| compound | symmetry | case | method | remark | result |
|---|---|---|---|---|---|
| TaZrS4 | P2/m | - | r2SCAN+D3(BJ) | - | N(E) within ~0.4 eV of EF 0.376 states/eV per atom |
| (010)-oriented orthorhombic VWGeSi3 surface | No. 38 | 4.5-Å-thick slab | DFT (r2SCAN) | - | workfunction 4.6 eV |
| monoclinic HfSeTe | No. 12 | nanosheet, number of layers: 3 | DFT (LDA) | - | N(E) within ~0.2 eV of EF 0.142 states/eV per atom |
| hexagonal tungsten ditelluride | No. 187 | nanosheet, number of layers: 3 | rev-vdW-DF2 | - | cleavage energy Ecl 0.4 J/m^2 |
| (110)-oriented tetragonal intermetallic RhNi4 surface | No. 87 | 11.9-Å-thick slab | DFT-PBEsol | - | N(E) within ~0.2 eV of EF 1.600 states/eV per atom; spin polarisation of the electronic states near the Fermi level -49.86 %; maximum atom-resolved spin moment 0.817 μ_B |
| reidite (ZrSiO4) | I41/a | As substituting for O, 1 in 16 | N12 | - | total spin magnetic moment of the cell 1 μ_B; maximum atom-resolved spin moment 0.298 μ_B |
| trigonal lanthanum zirconium nickel germanide (LaZrNi2Ge2) | No. 164 | - | DFT (r2SCAN) | - | N(E) within ~0.2 eV of EF 0.516 states/eV per atom |
| tetragonal intermetallic TaPt9Ga2 | No. 123 | Cd_Ga, site fraction 1/8 | SevenNet-l3i5 (machine-learned potential) | - | substitution energy 0.8 eV |
| tetragonal CdZn3S2Se2 | No. 115 | Cd_i^{×}, periodic cell with 32 atoms | HLE17 | - | calculated largest spacing between adjacent energy levels near the Fermi level 1.120 eV; calculated occupied-unoccupied gap 0.935 eV |
| indium aluminum selenide (InAlSe3) | - | V_Se^{×} (next to 3 Al) in a sheet, periodic cell with 45 atoms | r2SCAN+rVV10 | doubtful | electron affinity 5.8 eV |
| tetragonal neptunium silicide (NpSi3) | No. 123 | Ti_Np, site fraction 1/8 | GAM | - | substitution energy 1.7 eV |
| monoclinic Ga3Al4BN8 | No. 8 | Ga_Al^{×} (site 2 of 3), 32-atom host supercell, chemical potentials taken from the elemental phases | DFT (LDA) | doubtful: it includes the strain energy of another functional's geometry | formation energy 1.9 eV |